Formula  Symmetry  Method  Remark  Absorption threshold for vertical transitions at α = 1 μm⁻¹ [eV]  Calculated energy difference ΔE (absorption onset minus band gap) [eV]  Absorption threshold for vertical transitions at α = 10 μm⁻¹ [eV]  Direct absorption coefficient at 589 nm [per μm]  Photovoltaic efficiency limit of a 0.5 μm film from direct optical transitions [%]
CsBC4N4  I41/a, tetragonal  r2SCAN shifted to the HSE06 gap  -  7.98  0.07  8.10  0.00  0.0
C4H14F4N2Si  P21/c, monoclinic  r2SCAN+rVV10 shifted to the HSE06 gap  -  8.98  0.03  9.94  0.00  0.0
KYCoBr6  C2  r2SCAN+U+rVV10 shifted to the HSE06 gap  -  4.06  0.05  4.84  0.00  0.0
K2ReF7  C2/c, monoclinic  r2SCAN shifted to the HSE06 gap  -  3.64  0.01  7.34  0.00  0.3
Rb2PbCl4F2  C2/m, monoclinic  r2SCAN+rVV10 shifted to the HSE06 gap  -  3.51  0.43  3.69  0.00  1.2
C14H16BrNO4  P21, monoclinic  r2SCAN+rVV10 shifted to the HSE06 gap  -  3.44  0.00  3.45  0.00  1.5
C5H9Br4FeN2  P21, monoclinic  r2SCAN+rVV10 shifted to the HSE06 gap  -  3.12  0.00  3.43  0.00  3.3
NaBiCoCl6  P-31c, trigonal  r2SCAN+U+rVV10 shifted to the HSE06 gap  -  4.10  0.01  5.32  0.00  0.0
C13H10Br2N2O  P21212, orthorhombic  r2SCAN+rVV10 shifted to the HSE06 gap  -  4.70  0.18  4.74  0.00  0.0
C5H3Ag2N2O5V  P-1, triclinic  r2SCAN+rVV10 shifted to the HSE06 gap  -  3.10  0.16  3.48  0.00  3.8
RbErCdBr6  P-31c, trigonal  r2SCAN+rVV10 shifted to the HSE06 gap  4f levels left out  4.75  0.06  5.10  0.00  0.0
RbNTeO3F4  P-1, triclinic  r2SCAN shifted to the HSE06 gap  -  5.49  0.07  6.23  0.00  0.0